First-principles data

| compound | space group | case | theory | remark | result |
|---|---|---|---|---|---|
| midpoint structure between the AbbA BccB and AbbA CaaC registries of R-stacked bilayer GaS | - | under a vertical pressure of 8 GPa, sites lettered from the bottom, anions in capitals | r2SCAN+rVV10 | not checked against measurements | E − E(AbbA BccB), or H − H(AbbA BccB) 70.02 meV per unit cell; spacing of the atomic planes bounding the van der Waals gap 2.671 Å |
| perovskite-phase BaZrO3 with Ce occupying 1 of the Zr sites in 8 formula units | - | stress-free, space group R-3 | r2SCAN+rVV10 | not checked against measurements | O weight at the valence band maximum (VBM) 0.86; Ce weight at the valence band maximum (VBM) 0.11; fractional contribution of cerium to the conduction band edge 1 |
| 4H-SiC | P63mc | interstitial Co, 4H polytype, charge -1, atom: Si with 4 C at 1.88 to 1.95 Å and 1 Co at 2.22 Å, 2.2 Å from the defect | PBEsol ΔSCF on r2SCAN geometries | such values missed their lab check; the frozen core may make Si's shifts 10 to 20% too large | silicon 2p core-electron binding energy minus its value at the same site in the defect-free lattice -0.51 eV; Si 2p BE shift referenced to the mean over Si sites in the pristine host -0.49 eV |
| amorphous In-Ga-Zn oxide (In:Ga:Zn = 1:1:4) | - | Zn atom (bonded to 4 O at 1.93 to 1.97 Å), defect-free, quenched sample 6 | r2SCAN | such values missed their lab check; a learned potential made the glass | ⁶⁷Zn quadrupole coupling constant (C_Q) 6.6 MHz; quadrupolar asymmetry parameter ηQ 0.84 |
| amorphous gallium zinc oxide with an atomic Ga:Zn ratio of 5:1 | - | O atom (bonded to 3 Ga; 3.24 Å from the defect) at interstitial H (charge -1; as H on metal; nearest metals Ga at 1.5 Å, Ga at 2.7 Å, Ga at 2.8 Å, Ga at 3.2 Å and Zn at 3.4 Å) | r2SCAN | not checked against measurements; a learned potential made the glass; usually not the lowest form at this charge; without the cell's charged background, about 0.2 eV higher per unit of positive charge; with the core hole its sign may differ | O 1s binding energy shift in the initial-state approximation, relative to the O mean in the pristine film 0.09 eV; initial-state oxygen 1s core-electron binding energy minus that of the same atom without the defect 0.07 eV |
| a single In adatom at a close-packed step of Mo(110) | - | - | transition-state theory on r2SCAN+rVV10 | this method missed its lab check on barriers; the slab's magnetism may be an artefact; the prefactor is assumed, and may be tenfold off | push-out rate per path for descending the step at 25 °C 4.3e-08 s⁻¹; push-out rate per path for descending the step at 100 °C 0.00038 s⁻¹; push-out rate per path for descending the step at 250 °C 12 s⁻¹; push-out rate per path for descending the step at 400 °C 3700 s⁻¹ |
| initially bare cubic TaN(100), then modified (N replaced by 3 Cl: 1.3 per nm²) | - | recoil ejection of Cl from the surface, kick along the outward normal to the Cl atom, which has 1 Cl-Ta bond to the surface and is outermost, 0.77 nm² cell at 0 K | r2SCAN molecular dynamics | not checked against measurements; r2SCAN probably overstates the slab's magnetism | residual outward Ek of escaped Cl (est., E_recoil = 6.761 eV) 2.18 eV |
| hydroxyl-terminated α-Al2O3(0001) (15.3 μ-OH/nm²) | - | band of the rock of CH3 bonded to Si (the 2nd highest in wavenumber of 3 such; 2 modes per cell) at the reacting site before the step O-SiMe3* + Al2Me6 → O-Al2Me5* + SiMe4 (earlier: SiMe3(NMe2) binds at O-H and loses NMe2 as HNMe2), 1.4 nm² cell | r2SCAN+rVV10 | not checked against measurements | out-of-plane IR intensity per cell 2.9 km/mol |
| amorphous indium gallium oxide with an atomic In:Ga ratio of 1:2 | - | O atom (neighbours Ga at 1.81 Å (which has 4 O), Ga at 1.87 Å (4 O), In at 2.17 Å (4 O); 2.36 Å from the defect) at interstitial H (charge -1; as H on metal; nearest metals Ga at 1.8 Å, In at 2.0 Å, In at 2.7 Å, Ga at 3.2 Å and In at 3.4 Å) | r2SCAN | not checked against measurements; a learned potential made the glass; usually not the lowest form at this charge; without the cell's charged background, about 0.2 eV higher per unit of positive charge; with the core hole its sign may differ | O 1s binding energy shift in the initial-state approximation, relative to the O mean in the pristine film 0.06 eV; initial-state oxygen 1s core-electron binding energy minus that of the same atom without the defect -0.75 eV |
| bare monoclinic ZrO2(001) | - | etch step *ZrF3 + HF(g) → *ZrF3-F + H (on 1 F) (HF splitting its H-F bond; once the site has reacted with 3 HF), 1.07 nm² cell | RPBE//r2SCAN+rVV10 | not checked against measurements; the surface is metastable, as it has a lower form | activation energy Ea with respect to the adsorbed reactant state 0.92 eV; transition state energy ETS referenced to the free reactants 0.54 eV |
| α-quartz silicon(IV) oxide | - | Mg-P pair (Mg_Si–P_Si), net spin 1 μB at charge -2 and 0 μB at charge -3 | r2SCAN | one charge is never the lowest (negative U); the pair isn't bound at some charges; an unsure charge correction; one vibration describes it poorly; such values missed their lab check | mean number of phonons emitted (Huang–Rhys factor) on relaxing in charge state -2 from the charge -3 geometry 56; effective phonon frequency ħΩ for charge state -2 in the -2/-3 configuration coordinate diagram 45 meV; mean number of phonons emitted (Huang–Rhys factor) on relaxing in charge state -3 from the charge -2 geometry 42; effective phonon frequency ħΩ for charge state -3 in the -2/-3 configuration coordinate diagram 58 meV; emission bandwidth at 0 K for hole capture by a center of charge -3 0.53 eV |
| step Al(N,N'-dimethylacetamidinate)(CH3)* → Al(CH3)* + N,N'-dimethylacetamidinate* on Al-terminated Ni2Al3(10-11) | - | Me-amd: N,N'-dimethylacetamidinate | r2SCAN+rVV10//rev-vdW-DF2 | this method puts whole depositions too far uphill | ΔEr (each adsorbed species calculated separately) -0.04 eV |
| protolysis reaction ReF6(g) + HN(CH3)2(g) → Re(N(CH3)2)F5(g) + HF(g) | - | - | transition-state theory with Eckart tunneling on PW6B95-D3(BJ)//ωB97X-D3(BJ) | the same calculation in ωB97M-V missed its lab check on rates; strong spin-orbit coupling is left out | base-10 logarithm of the limiting high-pressure rate constant k∞ in cm³ molecule⁻¹ s⁻¹ at 100 °C -19.9; base-10 logarithm of the limiting high-pressure rate constant k∞ in cm³ molecule⁻¹ s⁻¹ at 200 °C -18.9; base-10 logarithm of the limiting high-pressure rate constant k∞ in cm³ molecule⁻¹ s⁻¹ at 300 °C -18.2; base-10 logarithm of the limiting high-pressure rate constant k∞ in cm³ molecule⁻¹ s⁻¹ at 400 °C -17.7 |
| a single In adatom at a close-packed step of Ir(100) | - | - | transition-state theory on PBEsol with r2SCAN+rVV10's prefactor | the same calculation in r2SCAN+rVV10 missed its lab check on barriers | terrace diffusion hop rate per path at 25 °C 190 s⁻¹; terrace diffusion hop rate per path at 100 °C 23000 s⁻¹; terrace diffusion hop rate per path at 250 °C 5.2e+06 s⁻¹; terrace diffusion hop rate per path at 400 °C 1.1e+08 s⁻¹ |
| polar orthorhombic (Pca21) ZrO2 with Be on 3.12% of the cation sites and compensating vacancies on 1.56% of the O sites | - | (001) film at 0% biaxial strain, one quasi-random Zr31BeO63 cell, uniform polarization reversal with oxygen crossing the cation planes, through Pbcm | HSE06 on r2SCAN+rVV10 geometries | - | calculated energy band gap (at the transition state) 4.60 eV |
| cubic cobalt disilicide (CoSi2) | No. 225 | one extra Ni atom, having taken the site of one Co, which it pushed off | LAK + defect scattering theory | not checked against measurements; less reliable, as a host atom has left its site | residual resistivity per atomic percent in the dilute limit 7.02 μΩ cm per at.% |
| Ga migration along the fcc Cu Σ11 (113)[1-10] symmetric tilt GB | - | - | RPBE | the same calculation in r2SCAN missed its lab check | energy of the segregated solute minus that at its most stable site in bulk Cu -0.08 eV |
| amorphous In-Ga-Zn oxide (In:Ga:Zn = 1:3:6) | - | Zn atom (bonded to 4 O; 3.77 Å from the defect) at an O vacancy (charge 0; the missing O was bonded to 1 Ga and 3 Zn; nearest metals Zn at 1.5 Å, Ga at 1.6 Å, Zn at 2.0 Å, Zn at 2.7 Å and Zn at 3.5 Å) | r2SCAN | such values missed their lab check; a learned potential made the glass | ⁶⁷Zn quadrupole coupling constant (C_Q) 24.7 MHz; quadrupolar asymmetry parameter ηQ 0.09 |
| non-crystalline In–Ga–Zn oxide with [In]:[Ga]:[Zn] = 2:1:3 | - | In atom (bonded to 5 O and 1 H; to 5 O without the defect; 1.93 Å from the defect) at interstitial H (charge -1; as H on metal; nearest metals Ga at 1.6 Å, In at 1.9 Å, Zn at 2.7 Å, Zn at 3.0 Å and Ga at 3.2 Å) | HSE06 on r2SCAN geometries | such values missed their lab check, which had only other elements; a learned potential made the glass; usually not the lowest form at this charge | nuclear quadrupole interaction constant C_Q(¹¹⁵In) 276 MHz |
| attack of aqueous F⁻, accompanied by NH4⁺, on SiO2 (modeled by the Si(OSiH3)2(OH)-OH cluster) with rupture of the Si–O bond | - | 3 further explicit waters, etchant at 1 mol/L, its parts already together, associative path | ωB97M-V/SMD//B3LYP-D4 | this method missed its lab check | gas-phase electronic contribution to the activation free energy at 25 °C -36.0 kJ/mol; continuum solvation contribution to ΔG‡ at 25 °C 37.1 kJ/mol; ΔZPE‡ at 25 °C -0.8 kJ/mol; thermal contribution to the activation enthalpy (excluding zero-point energy) at 25 °C -4.3 kJ/mol; entropic contribution (−TΔS‡) to the Gibbs free energy of activation at 25 °C 65.0 kJ/mol |
| aqueous conversion of [Sn(HSO4)(SO4)(OH)(H2O)3] (octahedral, singlet, ligand bound by 2 sulfuryl O, protonated at sulfuryl O) to [Sn(SO4)2(H2O)4] (octahedral, singlet, ligand bound by 2 sulfuryl O) | - | balanced by liquid water; ligand, in any protonation state: sulfate | LC-ωPBE-D3(BJ)/SMD//B3LYP-D4 with no outer waters | not checked against measurements | standard Gibbs energy difference (products − reactants) at 25 °C 7.5 kJ/mol |
| atomic fluorine adsorbed on the Si-terminated (112) surface of tetragonal WSi2 with 16.9 preadsorbed silicon atoms per nm² | - | 1.24 nm² cell | RPBE//rev-vdW-DF2 | the same calculation in rev-vdW-DF2 missed its lab check on clean surfaces; the surface itself rearranges; the layer rearranges into a lower form than its reference; the layer has a lower arrangement that the search missed | adsorption energy (negative values indicate binding) -5.26 eV |
| amorphous In-Zn oxide (In:Zn = 2:1) | - | O atom (bonded to 3 In and 1 Zn; 3.99 Å from the defect) at interstitial H (charge +1; as a hydroxyl; nearest metals Zn at 2.4 Å, In at 2.6 Å, In at 2.7 Å, In at 2.7 Å and Zn at 3.0 Å) | HSE06 on r2SCAN geometries | such values missed their lab check; a learned potential made the glass; includes a lasting rearrangement of the glass | ¹⁷O quadrupole coupling constant (C_Q) -3.42 MHz |
| hydroxylated (010) surface of β-Ga2O3 with OH densities of 5.8 nm⁻² (terminal) and 5.8 nm⁻² (bridging) | - | C atom (in CH3Ga; bonded to 3 H and Ga) of the adsorbed product of the step O-H* + O-GaMe2* → (O)2GaMe* + CH4 (earlier: GaMe3 binds at O-H and loses Me as CH4), coverage 0.73 per nm² | r2SCAN+rVV10 | the product may have lower forms | C-H bond distance 1.09 Å; C-Ga bond distance 1.95 Å; z − z(top heavy atom of the adsorbate-free surface) 1.7 Å |
| Ni at the coincidence interface of Ru(0001) with Ti(0001) | - | substituting on the most open Ru site, one solute atom per 1.01 nm², matched at 16:13 surface cells, rotated by 13.9°, Ti strained by 2.2% and 2.2% | r2SCAN | not checked against measurements; an idealized interface, with no sites tried inside the Ti | impurity segregation energy with respect to the substitutional position in bulk Ru (negative = attractive) -0.64 eV |
| cubic tungsten mononitride (WN) | No. 221 | In diffusing interstitially | RPBE on r2SCAN geometries | not checked against measurements | migration energy for three-dimensional diffusion 5.28 eV; highest saddle-point energy along the In diffusion path relative to bulk In 9.90 eV |
| CH2F2 adsorbed on the Rh(100) surface | - | - | RPBE//rev-vdW-DF2 | the same calculation in rev-vdW-DF2 missed its lab check | adsorption energy (negative values indicate binding) 0.12 eV; formation energy referenced to gas-phase HF, CH4 and H2 2.03 eV |
| clean Al(111) | - | surface Al atom (bonded to 9 Al, and to W of the adsorbate; level with the adsorbate-free surface's top heavy atom; one of 2 alike) beside the adsorbed product of the step WCl5 → WCl4* + Cl*, coverage 0.91 per nm² | r2SCAN+rVV10 | the product may have lower forms | minimum bond distance r_min(Al–Al) 2.75 Å; longest Al–Al bond length 3.01 Å; r(Al_surf–W_ads) 2.59 Å |
| aluminium nitride (AlN) | - | C-Sc pair (C_N–Sc_Al), charge +3, atom: Sc with 3 N at 2.03 to 2.09 Å and 1 C at 2.38 Å, part of the defect | r2SCAN | - | Sc Bader charge q (ground state) 1.84 e |
| H interstitial near where Al2O3 meets the (0001) face of Al0.25Ga0.75N | - | 5.1 Å into the amorphous Al2O3 from interface 1, the Ga face, (0001), of Al0.25Ga0.75N against Al2O3, bonded to 1 O at charge +1, bonded to 2 Al at charge -1 | HSE06 | one site in one model; a metastable level; the H stays a proton, with its electrons on the stack's own atoms; its depth differs with its charge; this method missed its lab check; includes rebonding | vertical charge transition level above the Al0.25Ga0.75N VBM (charge -1 → 0) -0.09 eV; E(q = 0, geometry of q = -1) − E(q = 0, relaxed geometry) 1.59 eV; mass-weighted displacement ΔQ between charge states 0 and -1 8.0 amu^½ Å |
| gaseous SiF2Cl2 | - | name: dichlorodifluorosilane | binary-encounter-Bethe (BEB) theory on G0W0 levels//ωB97X-D3(BJ) | not checked against measurements | σ_ion (total, electron impact, 15 eV) 0.542 Å²; σ_ion (total, electron impact, 20 eV) 2.56 Å²; σ_ion (total, electron impact, 30 eV) 6.05 Å²; σ_ion (total, electron impact, 50 eV) 9.33 Å²; σ_ion (total, electron impact, 70 eV) 10.3 Å²; σ_ion (total, electron impact, 100 eV) 10.4 Å² |
| aqueous conversion of [Ca(C2H4NO2)(OH)(H2O)5] (capped trigonal prismatic, singlet, ligand bound by 1 carboxyl O) to [Ca(C2H4NO2)(OH)(H2O)4] (capped trigonal prismatic, singlet, ligand bound by 1 amine N and 1 carboxyl O) | - | balanced by liquid water; ligand, in any protonation state: glycinate | r2SCAN-D4/SMD//B3LYP-D4 with no outer waters | not checked against measurements | standard Gibbs energy difference (products − reactants) at 25 °C 1.4 kJ/mol |